DFT results

crystal	space group	system	theory	remark	conduction band minimum below the vacuum level [eV]
As2 O3	C2	2D sheet, 4L	rev-vdW-DF2	-	2.43
Be1 Cd1 O2(110) slab	I-42d	d_slab = 4.9 Å	HSE03	-	3.35
In1 O3 Y1(100) slab	Pnma	d_slab = 11.6 Å	MS0	-	3.55
Ag1 Ge1 P3 Si1(010) slab	Cm	d_slab = 7.5 Å	r²SCAN+SOC	-	5.08
CrSeBr	-	S substituting for Se in a sheet, 1 in 12	HSE06	-	5.43
Ag1 Ba1 S2 Sc1 Se1(110) slab	Cmcm	d_slab = 11.5 Å	MS-B86bl	-	2.61
Ga2 In1 P3(100) slab	C2/m	d_slab = 11.9 Å	r²SCAN+D3(BJ)	-	4.09
InRhBr6	C2	sheet, 1 layer	TASK	-	4.60
Ra2 Sn1(111) slab	Fm-3m	d_slab = 4.9 Å	SCAN+rVV10	-	2.19
Cu1 In1 Te2(100) slab	Pmn2_1	d_slab = 8.8 Å	r2SCAN	-	3.97
MoReS4	Cm	sheet, 1 layer	HSE03	-	4.31
Se1 Te1 Tl1 Y1(11-20) slab	P-6m2	d_slab = 6.3 Å	r2SCAN	-	3.03
ordered In0.5Ga0.5Se	P3m1	2D sheet, 3L	r²SCAN+D3(BJ)	doubtful	4.26
Al1 Au1 Li1 Sc1(110) slab	F-43m	d_slab = 4.5 Å	PBEsol	-	3.54
ordered InAs0.2Sb0.8(100) slab	I-4	d_slab = 15.2 Å	r²SCAN+D4	-	3.59
Li2 Ni1 O2(0001) slab	P-3m1	d_slab = 4.9 Å	PBEsol+U	-	0.64
As1 Cu1 Ge1 S1(11-20) slab	R3m	d_slab = 9.6 Å	HSE06	-	4.61
Ca1 Cr2 O8 Sr1(100) slab	I-4m2	d_slab = 7.4 Å	PBEsol	-	4.72
H2 S2 Se1 Th2	-	2D sheet	optB86b-vdW	-	4.59
Hg2 Se1 Te2 Zn1(010) slab	Cm	d_slab = 8.8 Å	r2SCAN	-	4.19
powellite (CaMoO4)	-	(001) face, d_slab = 11.3 Å	WC	-	4.05
zinc-blende ZnPo(110) slab	-	d_slab = 11.1 Å	r²SCAN+D3(BJ)-ATM+SOC	-	3.75
F1 H2 K3(100) slab	Immm	d_slab = 7.7 Å	HSE06	-	0.66
CsRb2MgBr5	Immm	(100) surface, 5.2 Å film	EV93	-	1.69